DFT results

Q: What does r2SCAN with a full core hole give for the O atom (of those within 4 Å) whose 1s level changes most at an O vacancy (charge +2) in non-crystalline Ga-Zn oxide of metal composition Ga:Zn = 2:1 (remark: such values missed their lab check; a learned potential made the glass; some sites include a lasting rearrangement of the glass)?
A: The ΔE<sub>onset</sub> at the O K absorption edge (same atom, with defect minus without), mean over 34 sites is 0.01 eV, the displacement of the oxygen K-edge absorption threshold energy from the same atom's defect-free value, minimum over 34 sites is -1.34 eV, the defect-induced shift of the O K-edge XAS onset for the same atom (highest of 34 sites) is 0.67 eV, the 1σ scatter of the energy shift of the O K-edge XAS onset over 34 sites is 0.44 eV, the O K-edge XANES onset energy shift with respect to the same atom in the defect-free host, averaged over the 14 sites where the absorber is bonded to 2 Ga and 1 Zn is -0.02 eV and the O K-edge XANES onset energy shift with respect to the same atom in the defect-free host, averaged over the 3 sites where the absorber is bonded to 2 Ga and 2 Zn is 0.41 eV.

Q: What does r2SCAN with a full core hole give for an O atom (of a hydroxyl; neighbours Zn at 1.95 Å (which has 4 O), Zn at 2.00 Å (4 O); H at 0.983 Å; 0.98 Å from the defect) at interstitial H (charge +1; as a hydroxyl; nearest metals Zn at 2.4 Å, Zn at 2.6 Å, Zn at 3.1 Å, Ga at 3.1 Å and Zn at 3.1 Å) in non-crystalline Ga-Zn oxide of metal composition Ga:Zn = 1:5 (remark: such values missed their lab check; a learned potential made the glass)?
A: The shift in the O K-edge absorption threshold with respect to the same atom without the defect is 1.65 eV and the shift in the center of gravity of the O K-edge absorption relative to the same atom without the defect is 0.72 eV.

Task: estimate the r2SCAN with half a core hole result for an O atom (neighbours Ga at 1.86 Å (which has 4 O), In at 2.11 Å (5 O), In at 2.11 Å (6 O); 2.78 Å from the defect) at an O vacancy (charge +2; the missing O was bonded to 3 In and 1 Ga; nearest metals In at 2.4 Å, Ga at 2.5 Å, In at 2.5 Å, In at 2.6 Å and Ga at 3.3 Å) in non-crystalline In-Ga oxide of metal composition In:Ga = 2:1 (remark: such values missed their lab check; a learned potential made the glass; includes a lasting rearrangement of the glass).
Answer: shift in the O K-edge absorption threshold with respect to the same atom without the defect -0.20 eV and shift in the center of gravity of the O K-edge absorption relative to the same atom without the defect 0.04 eV

Task: estimate the r2SCAN with half a core hole result for an O atom (of a hydroxyl; neighbours Zn at 1.96 Å (which has 4 O), In at 2.18 Å (6 O); H at 0.979 Å; 0.98 Å from the defect) at interstitial H (charge +1; as a hydroxyl; nearest metals Zn at 2.4 Å, Zn at 2.5 Å, In at 2.6 Å, Zn at 2.6 Å and Zn at 3.0 Å) in non-crystalline In-Zn oxide of metal composition In:Zn = 2:1 (remark: such values missed their lab check; a learned potential made the glass).
Answer: shift in the O K-edge absorption threshold with respect to the same atom without the defect 2.01 eV and shift in the center of gravity of the O K-edge absorption relative to the same atom without the defect 1.84 eV

Task: estimate the LAK with a full core hole on r2SCAN geometries result for an O atom (of a hydroxyl; neighbours Zn at 2.05 Å (which has 4 O), Zn at 2.12 Å (4 O), In at 2.25 Å (6 O); H at 0.971 Å; 0.97 Å from the defect) at interstitial H (charge +1; as a hydroxyl; nearest metals Zn at 2.4 Å, Zn at 2.5 Å, In at 2.7 Å, In at 2.7 Å and Zn at 3.0 Å) in non-crystalline In-Zn oxide of metal composition In:Zn = 1:2 (remark: such values missed their lab check; a learned potential made the glass).
Answer: shift in the O K-edge absorption threshold with respect to the same atom without the defect 2.17 eV and shift in the center of gravity of the O K-edge absorption relative to the same atom without the defect 0.84 eV

Q: What does LAK with a full core hole on r2SCAN geometries give for an O atom (neighbours Ga at 1.86 Å (which has 5 O), In at 2.10 Å (5 O), In at 2.10 Å (5 O); 2.57 Å from the defect) at an O vacancy (charge 0; the missing O was bonded to 3 In and 1 Zn; nearest metals In at 1.4 Å, In at 2.0 Å, In at 2.7 Å, Zn at 2.7 Å and Ga at 3.1 Å) in amorphous InGaZnO<sub>4</sub> quenched at 3 K/ps (remark: such values missed their lab check; a learned potential made the glass; it may ionize in a larger cell)?
A: The shift in the O K-edge absorption threshold with respect to the same atom without the defect is -0.33 eV and the shift in the center of gravity of the O K-edge absorption relative to the same atom without the defect is -0.09 eV.

Q: What does LAK with a full core hole on r2SCAN geometries give for the O atom (of those within 4 Å) whose 1s level changes most at an O vacancy (charge 0) in non-crystalline In-Ga oxide of metal composition In:Ga = 1:5 (remark: such values missed their lab check; a learned potential made the glass; some sites include a lasting rearrangement of the glass)?
A: The mean O K-edge threshold shift with respect to the defect-free structure at the same site, 4 sites bonded to 2 Ga is -1.01 eV, the mean O K-edge threshold shift with respect to the defect-free structure at the same site, 15 sites bonded to 3 Ga is -0.27 eV, the O K-edge XANES onset energy shift with respect to the same atom in the defect-free host, averaged over the 11 sites where the absorber is bonded to 1 In and 2 Ga is -0.30 eV, the O K-edge absorption centroid shift relative to the same atom without the defect, averaged over 32 sites is -0.02 eV, the shift of the intensity-weighted mean energy of the oxygen K-edge absorption from the same atom's defect-free value, minimum over 32 sites is -0.67 eV and the shift in the centre of gravity of the O K-edge absorption with respect to the same atom in the absence of the defect, maximum across 32 sites is 0.45 eV.

Task: estimate the r2SCAN with half a core hole result for a hydroxyl's O at interstitial H (charge +1) in non-crystalline Ga-Zn oxide of metal composition Ga:Zn = 5:1 (remark: such values missed their lab check; a learned potential made the glass; some sites include a lasting rearrangement of the glass).
Answer: mean O K-edge threshold shift with respect to the defect-free structure at the same site, 24 sites bonded to 2 Ga 1.96 eV, O K-edge XANES onset energy shift with respect to the same atom in the defect-free host, averaged over the 3 sites where the absorber is bonded to 2 Ga and 1 Zn 1.75 eV, O K-edge XANES onset energy shift with respect to the same atom in the defect-free host, averaged over the 4 sites where the absorber is bonded to 1 Ga and 1 Zn 1.73 eV, O K-edge absorption centroid shift relative to the same atom without the defect, averaged over 33 sites 1.38 eV, shift of the intensity-weighted mean energy of the oxygen K-edge absorption from the same atom's defect-free value, minimum over 33 sites 0.79 eV and shift in the centre of gravity of the O K-edge absorption with respect to the same atom in the absence of the defect, maximum across 33 sites 2.18 eV

Task: estimate the r2SCAN with half a core hole result for an O atom (of a hydroxyl; neighbours Zn at 2.04 Å (which has 5 O), In at 2.23 Å (6 O), In at 2.38 Å (7 O); H at 0.970 Å; 0.97 Å from the defect) at interstitial H (charge +1; as a hydroxyl; nearest metals In at 2.5 Å, In at 2.7 Å, In at 2.7 Å, In at 2.7 Å and Zn at 2.7 Å) in In-Ga-Zn oxide (amorphous, 2:2:1 metal atomic ratio) (remark: such values missed their lab check; a learned potential made the glass; includes a lasting rearrangement of the glass).
Answer: shift in the O K-edge absorption threshold with respect to the same atom without the defect 2.57 eV and shift in the center of gravity of the O K-edge absorption relative to the same atom without the defect 1.59 eV

Task: estimate the r2SCAN with a full core hole result for an O atom (of a hydroxyl; neighbours Zn at 2.05 Å (which has 4 O), Ga at 2.08 Å (5 O), Zn at 2.15 Å (4 O); H at 0.978 Å; 0.98 Å from the defect) at interstitial H (charge +1; as a hydroxyl; nearest metals Zn at 2.4 Å, Ga at 2.4 Å, Zn at 2.4 Å, Ga at 2.6 Å and Zn at 3.0 Å) in non-crystalline Ga-Zn oxide of metal composition Ga:Zn = 1:1 (remark: such values missed their lab check; a learned potential made the glass).
Answer: shift in the O K-edge absorption threshold with respect to the same atom without the defect 1.65 eV and shift in the center of gravity of the O K-edge absorption relative to the same atom without the defect 0.51 eV

Q: What does r2SCAN with half a core hole give for an O atom (neighbours Ga at 1.84 Å (which has 4 O), Zn at 1.95 Å (4 O), Ga at 1.96 Å (5 O); 2.96 Å from the defect) at an O vacancy (charge 0; the missing O was bonded to 1 In, 1 Ga and 2 Zn; nearest metals In at 1.4 Å, Zn at 1.8 Å, Zn at 2.6 Å, Ga at 3.0 Å and Ga at 3.6 Å) in In-Ga-Zn oxide (amorphous, 3:1:2 metal atomic ratio) (remark: such values missed their lab check; a learned potential made the glass)?
A: The shift in the O K-edge absorption threshold with respect to the same atom without the defect is -0.35 eV and the shift in the center of gravity of the O K-edge absorption relative to the same atom without the defect is 0.25 eV.

Q: What does r2SCAN with half a core hole give for an O atom (neighbours Zn at 1.92 Å (which has 4 O), In at 2.05 Å (5 O), In at 2.12 Å (5 O); 2.47 Å from the defect) at an O vacancy (charge +2; the missing O was bonded to 3 In; nearest metals In at 2.2 Å, In at 2.4 Å, In at 2.7 Å, Zn at 2.9 Å and In at 3.4 Å) in non-crystalline In-Zn oxide of metal composition In:Zn = 5:1 (remark: such values missed their lab check; a learned potential made the glass)?
A: The shift in the O K-edge absorption threshold with respect to the same atom without the defect is -0.84 eV and the shift in the center of gravity of the O K-edge absorption relative to the same atom without the defect is -0.31 eV.